{"compound": "the reaction HCOOH* → COOH* + H* on Mo(110) precovered with 4.5 N(CH3)2 per nm²", "system": "1.12 nm² cell", "method": "RPBE//rev-vdW-DF2", "remark": "the layer rearranges into a higher form than its reference, and a lower one may exist; the reactant is unbound in this method, so this means little", "activation barrier from the adsorbed reactant [eV]": 0.34}
{"compound": "dissociation of adsorbed Ir(C2H4)2(acac) into adsorbed Ir(C2H4)2 and adsorbed acetylacetonate on the (100) surface of Ir", "system": "acac: acetylacetonate", "method": "rev-vdW-DF2", "remark": "this method missed its lab check; it probably has a faster way to split; DFT didn't follow the whole path", "activation barrier from the adsorbed reactant [eV]": 0.28, "energy of the transition state relative to the gas-phase reactant [eV]": -3.31}
{"compound": "decomposition of surface-bound CH3CH(CH3)OH to surface-bound CH3C(CH3)OH and H on Rh(111) with 3.0 coadsorbed CH2CHCH2 per nm²", "system": "surface cell area 1.01 nm²", "method": "rev-vdW-DF2", "remark": "this method missed its lab check on clean surfaces' barriers", "activation barrier from the adsorbed reactant [eV]": 1.07, "energy of the transition state relative to the gas-phase reactant [eV]": 0.40}
{"compound": "HCOOH* → HCOO* + H* on Ru(10-15) with 2.4 Me-amd per nm²", "system": "1.69 nm² cell, Me-amd: N,N'-dimethylacetamidinate", "method": "rev-vdW-DF2", "remark": "this method missed its lab check on clean surfaces' barriers", "activation barrier from the adsorbed reactant [eV]": 0.24, "reverse activation barrier from the separately adsorbed products [eV]": 1.43}